Pd8Sn2B (Immm, #71); r²SCAN; mean atoms-in-molecules (AIM) basin volume for Pd: 16.1 Å³; mean atoms-in-molecules (AIM) basin volume for Sn: 15.7 Å³; mean atoms-in-molecules (AIM) basin volume for B: 7.2 Å³
PbBiVO5 (C2/m); HSE06; calculated band gap: 3.7 eV
BaBiMgF7 (P21/c, #14); r²SCAN; mean atoms-in-molecules (AIM) basin volume for Ba: 24.1 Å³; mean atoms-in-molecules (AIM) basin volume for Bi: 16.4 Å³; mean atoms-in-molecules (AIM) basin volume for Mg: 4.5 Å³; mean atoms-in-molecules (AIM) basin volume for F: 14.5 Å³
Cs3(NH3)4F3 (I-43d, #220); HSE06; calculated band gap: 6.7 eV